Simulation summary

SevenNet-l3i5 (machine-learned potential) gives tetragonal TiH₂ a G_Hill of 28.32 GPa, a Hill-averaged Young's modulus of 80.21 GPa, a C11 of 237.6 GPa, a C12 of 136.2 GPa, a C13 of 149.8 GPa and a C33 of 153.0 GPa.
MACE-MPA-0 (machine-learned potential) predicts that Ga2PSb (space group P-4m2) has a G_Hill of 32.19 GPa, a Hill-averaged Young's modulus of 81.98 GPa, a C11 of 103.5 GPa, a C12 of 27.23 GPa, a C13 of 48.16 GPa and a C33 of 89.24 GPa.
GGA-PBEsol gives TiMgO₃ (space group #221) a G_Hill of 91.63 GPa, a Hill-averaged Young's modulus of 237.4 GPa, a C11 of 363.5 GPa, a C12 of 108.5 GPa and a C44 of 73.27 GPa.
PBE+D4 predicts that In₃PAsSb (space group #8) has a G_Hill of 24.64 GPa, a Hill-averaged Young's modulus of 63.90 GPa, a VRH Poisson's ratio of 0.296, a calculated Vickers hardness (empirical relation) of 3.721 GPa, a polycrystalline longitudinal sound velocity of 3.997 km s⁻¹ and a transverse elastic wave velocity in the polycrystal of 2.150 km s⁻¹.
In the lab, unstrained SnO2 (P42/mnm) shows a shear modulus of 98 GPa (polycrystal, 293 K) and a Young's modulus of 263 GPa (298 K). PET-OMat-S (machine-learned potential) gives fluorite-type SnO₂ (constrained to the ZrO₂ lattice) a G_Hill of 51.63 GPa, a Hill-averaged Young's modulus of 143.0 GPa, a C11 of 474.4 GPa, a C12 of 73.33 GPa and a C44 of 10.43 GPa.
DFT-LDA gives ilmenite-type MgGeO₃ a G_Hill of 106.8 GPa, a Hill-averaged Young's modulus of 270.1 GPa, a C11 of 380.2 GPa, a C12 of 148.2 GPa and a C13 of 93.50 GPa.
r²SCAN predicts that Sc3InN4 (space group R-3m) has a G_Hill of 137.2 GPa, a Hill-averaged Young's modulus of 336.3 GPa, a C11 of 414.3 GPa, a C12 of 107.2 GPa and a C13 of 96.79 GPa.
DFT-LDA gives PbOs (space group #198) a G_Hill of 27.37 GPa, a Hill-averaged Young's modulus of 77.85 GPa, a C11 of 213.3 GPa, a C12 of 143.9 GPa, a C44 of 23.34 GPa and a VRH Poisson's ratio of 0.422.
As measured, Ge (Fd-3m) has a shear modulus of 55 GPa (polycrystal, 298 K) and a Young's modulus of 130 GPa. GFN1-xTB (tight binding) predicts that hexagonal-diamond Ge (space group P63/mmc) (started as lonsdaleite) has a G_Hill of 30.97 GPa, a Hill-averaged Young's modulus of 80.97 GPa, a C11 of 114.9 GPa, a C12 of 55.04 GPa, a C13 of 40.38 GPa and a C33 of 128.4 GPa.
PET-OMat-S (machine-learned potential) gives NiW (space group #123) a G_Hill of 89.34 GPa, a Hill-averaged Young's modulus of 238.6 GPa, a VRH Poisson's ratio of 0.336, a polycrystalline longitudinal sound velocity of 4.894 km s⁻¹, a transverse elastic wave velocity in the polycrystal of 2.435 km s⁻¹ and a Debye temperature from elastic wave velocities of 342.8 K.
MACE-MPA-0 (machine-learned potential) gives BaPO₃ (space group #14) a G_Hill of 15.72 GPa, a Hill-averaged Young's modulus of 41.32 GPa, a VRH Poisson's ratio of 0.314, a polycrystalline longitudinal sound velocity of 3.839 km s⁻¹, a transverse elastic wave velocity in the polycrystal of 1.999 km s⁻¹ and a Debye temperature from elastic wave velocities of 252.9 K.
GGA-PBEsol predicts that AlGaInSb₃ (space group #156) (remark: doubtful) has a G_Hill of 23.00 GPa, a Hill-averaged Young's modulus of 59.60 GPa, a C11 of 80.20 GPa, a C12 of 38.20 GPa, a C13 of 26.47 GPa and a C33 of 95.40 GPa.